- C17H14O3S2 [P-1]: r2SCAN with spin–orbit coupling VB spin splitting 0.00 meV, spin-splitting coefficient αVB 0.00 eV Å, energy separation of the spin-split conduction bands 0.00 meV, spin-splitting coefficient αCB 0.00 eV Å
- Tl2BaO4 [Fd-3m]: r2SCAN with spin–orbit coupling VB spin splitting 0.00 meV, spin-splitting coefficient αVB 0.00 eV Å, energy separation of the spin-split conduction bands 0.00 meV, spin-splitting coefficient αCB 0.00 eV Å
- AgAlGeO4 [I-4, No. 82]: r2SCAN with spin–orbit coupling VB spin splitting 54 meV, energy separation of the spin-split conduction bands 0.00 meV
- CsNaTlAs [Imm2]: r2SCAN with spin–orbit coupling VB spin splitting 23 meV, energy separation of the spin-split conduction bands 36 meV
- TeSe2 [P2_1, No. 4]: r2SCAN with spin–orbit coupling VB spin splitting 85 meV, energy separation of the spin-split conduction bands 83 meV
- TlBi(CO3)2 [C2/c, No. 15]: r2SCAN with spin–orbit coupling VB spin splitting 0.00 meV, spin-splitting coefficient αVB 0.00 eV Å, energy separation of the spin-split conduction bands 0.00 meV, spin-splitting coefficient αCB 0.00 eV Å
- C7H5F2NO [P2_1, No. 4]: r2SCAN with spin–orbit coupling VB spin splitting 0.00 meV, energy separation of the spin-split conduction bands 0.00 meV
- ordered K1.5Na0.5SeO3 [P-3m1, No. 164]: r2SCAN with spin–orbit coupling VB spin splitting 0.00 meV, spin-splitting coefficient αVB 0.00 eV Å, energy separation of the spin-split conduction bands 0.00 meV, spin-splitting coefficient αCB 0.00 eV Å
- Li(NH3)B3H8 [Cc, No. 9]: r2SCAN with spin–orbit coupling VB spin splitting 0.00 meV, energy separation of the spin-split conduction bands 0.00 meV
- tetragonal ZrOS [P4/nmm]: r2SCAN with spin–orbit coupling VB spin splitting 0.00 meV, spin-splitting coefficient αVB 0.00 eV Å, energy separation of the spin-split conduction bands 0.00 meV, spin-splitting coefficient αCB 0.00 eV Å
- Ba2Mg2As3 [C2/m, No. 12]: r2SCAN with spin–orbit coupling VB spin splitting 0.00 meV, spin-splitting coefficient αVB 0.00 eV Å, energy separation of the spin-split conduction bands 0.00 meV, spin-splitting coefficient αCB 0.00 eV Å
- ZnN2H4Te [P21]: r2SCAN with spin–orbit coupling VB spin splitting 6 meV, spin-splitting coefficient αVB 0.07 eV Å, energy separation of the spin-split conduction bands 16 meV, spin-splitting coefficient αCB 0.14 eV Å
- Ca3MgBr2Cl6 [C2/m, No. 12]: r2SCAN with spin–orbit coupling VB spin splitting 0.00 meV, spin-splitting coefficient αVB 0.00 eV Å, energy separation of the spin-split conduction bands 0.00 meV, spin-splitting coefficient αCB 0.00 eV Å
- Ag2HgGeTe3S [Cm, No. 8]: r2SCAN with spin–orbit coupling VB spin splitting 17 meV, spin-splitting coefficient αVB 0.76 eV Å, energy separation of the spin-split conduction bands 62 meV, spin-splitting coefficient αCB 1.6 eV Å
- Cs2Nb4O11 [Imma, No. 74]: r2SCAN with spin–orbit coupling VB spin splitting 0.00 meV, spin-splitting coefficient αVB 0.00 eV Å, energy separation of the spin-split conduction bands 0.00 meV, spin-splitting coefficient αCB 0.00 eV Å
- NH4(HF)3F [R3c, No. 161]: r2SCAN with spin–orbit coupling VB spin splitting 4 meV, energy separation of the spin-split conduction bands 0.00 meV